DFT results

ordered W0.5Mo0.5Se2, freestanding sheet, in-plane strain: -1.2%, biaxial by HSE06@PBE (remark: doubtful: the step to a band edge, which was taken from another method's bands, may not hold here) -> electron affinity χ 3.3 eV
BiTaC2 (P3m1, no. 156) by rev-vdW-DF2 -> density of states N(E) averaged over approximately EF ± 0.4 eV 0.334 states/eV per atom
Al2B2N3As (Pmm2, no. 25) by rev-vdW-DF2 -> ΔEf -0.1 eV atom⁻¹
CdZnGe4O10 (Amm2, no. 38) by PET-OMAD-S+D3(BJ) (machine-learned potential) (remark: doubtful: it relaxed to a cell whose proportions differ from the given one's by over 8%) -> mean atomic volume 11 Å³/atom
BaSrRu2O6 (P4/mmm, no. 123), at a pressure of 3 GPa by GGA-PBEsol -> density 7.178 g/cm^3, average nearest-neighbor distance ⟨dNN⟩ 2.118 Å, average distance from the Ru site to its 6 nearest neighbors 1.963 Å
CaAl2PbO6 (P4/mmm) by MACE-MPA-0 (machine-learned potential) -> ΔEf -2.4 eV atom⁻¹
HSnPO3, sheet, +2.25% uniaxial strain in its plane, at right angles to a shortest lattice vector, other dimensions held by HSE06@PBE -> calculated electronic band gap 5.3 eV
BAlN2 (P3m1, no. 156) by HSE06 -> calculated electronic band gap 5.2 eV
HfAgGa2 (P4/mmm), +1.5% biaxial strain in the (001) plane by SevenNet-0 (machine-learned potential) -> strain energy Es 2.230 meV atom⁻¹, average in-plane stress (tensile positive) 1.299 GPa
1T-SnSe2 (P-3m1), +1% uniaxial strain along [11-20] by GW (G0W0@PBE) -> calculated smallest direct gap 1.220 eV [experiment: unstrained SnSe2 (CdI2 type, P-3m1): smallest direct gap = 1.62 eV (single crystal, 300 K, forbidden direct transitions, optical absorption edge)]
CdZnSSe (Pmm2, no. 25) by LDA -> arithmetic mean of the Voigt and Reuss shear moduli 23.58 GPa, E_VRH 63.55 GPa, Poisson's ratio (Hill) 0.348, aggregate compressional wave velocity VP 4.381 km s⁻¹, polycrystalline shear wave velocity 2.116 km s⁻¹
ordered Ge0.25Si0.75O2 (Immm, no. 71) by GGA-PBE -> bulk modulus K 250 GPa
CoNiAl (Cm, no. 8) by PET-OMat-S (machine-learned potential) -> ΔEf -0.3 eV atom⁻¹
fluorite-type NiSi2, at a pressure of 1.5 GPa by GGA-PBE -> lattice parameter along the a axis 5.426 Å, density 4.776 g/cm^3, average nearest-neighbor distance ⟨dNN⟩ 2.350 Å, shortest Si nearest-neighbour distance 2.350 Å, longest Si bond length in the first coordination shell 2.350 Å, dilatation ΔV/V -1.024 % [experiment: NiSi2 (cubic, Fm-3m) at ambient pressure: density = 4.8 g/cm³ (calculated from X-ray lattice constants); NiSi2 (fluorite, Fm-3m) at ambient pressure: a = 5.395 Å]
TaMoCo2 (Cmmm), +3.6% shear strain between [001] and [100] by GGA-PBEsol -> average nearest-neighbor distance ⟨dNN⟩ 2.599 Å, shortest Ta nearest-neighbour distance 2.599 Å, longest Ta bond length in the first coordination shell 2.693 Å
Mo3Zr2N5 (R-3m) by MACE-MPA-0 (machine-learned potential) (remark: without LO-TO splitting) -> maximum zone-center phonon frequency (no LO-TO splitting) 495 cm^-1